Computed values

Within HSE06 hybrid DFT, a Sn dopant on a Hf site neighboring a N interstitial defect (Sn(Hf)–Nᵢ) in monoclinic HfO₂ in P2₁/c, monoclinic (charge +2, spin 1/2, about C1 symmetry, nucleus: Hf with 7 O at 2.02 to 2.26 Å and 1 N at 2.94 Å, 2.94 Å from the atom with the most spin) (remark: the isotropic part lacks core polarization) is found to have a ¹⁷⁷Hf HFC principal value Aii (lowest in magnitude) of 20.8 MHz, a ¹⁷⁷Hf HFC principal value Aii (second largest in magnitude) of 21.0 MHz and a ¹⁷⁷Hf A-tensor eigenvalue of largest magnitude of 25.3 MHz.

The band of the Si-O stretch of OH bonded to Si (2 modes per cell) at the reacting site after the step Hf-O-H* + GaMe3 → Hf-O-GaMe2* + CH4 (earlier: HfCl4 binds at O-H and loses Cl as HCl, then H2O replaces the grafted group's Cl with OH, releasing HCl (three times)) on hydroxylated (101) face of α-cristobalite SiO₂ with 4.9 OH nm⁻² present as single silanols (1.6 nm² surface cell) was studied in rev-vdW-DF2 (remark: not checked against measurements; the product may have lower forms), where its IR intensity per cell with the field normal to the surface equals 110 km/mol.